{"formula": "amorphous gallium zinc oxide with an atomic Ga:Zn ratio of 2:1", "case": "nearest metal to an H on metal at an O vacancy holding one H (charge -1; with two electrons trapped on metals)", "xc": "LAK ΔSCF on r²SCAN geometries", "remark": "not checked against measurements; a learned potential made the glass; without the cell's charged background, about 0.2 eV higher per unit of positive charge; some sites may ionize in a larger cell; some sites include a lasting rearrangement of the glass", "mean shift in Ga 2p core-electron binding energy (ΔCEBE) across 20 sites where the atom is gallium, measured from that element's average in the defect-free film [eV]": -0.19, "Ga 2p BE shift vs. the defect-free film's Ga mean (lowest of 20 Ga sites) [eV]": -0.81, "Ga 2p core-level shift (CLS) from the mean Ga 2p BE of the defect-free film, maximum across the 20 sites that are Ga [eV]": 0.53, "site-averaged gallium 2p core-electron binding energy shift (ΔCEBE) for the 11 sites bonded to 3 oxygen and 1 hydrogen atoms, relative to the gallium mean in the defect-free film [eV]": -0.17, "site-averaged gallium 2p core-electron binding energy shift (ΔCEBE) for the 9 sites bonded to 4 oxygen and 1 hydrogen atoms, relative to the gallium mean in the defect-free film [eV]": -0.21}
{"formula": "amorphous indium gallium oxide with an atomic In:Ga ratio of 1:1", "case": "metal with a share of the trapped electrons at an O vacancy (charge 0)", "xc": "HSE06 ΔSCF on r²SCAN geometries", "remark": "not checked against measurements; a learned potential made the glass; some sites may ionize in a larger cell; some sites aren't minima in HSE06; some sites include a lasting rearrangement of the glass", "mean shift in In 3d core-electron binding energy (ΔCEBE) across the 7 sites whose first coordination shell is 5 O, measured from the In average in the defect-free film [eV]": -0.50}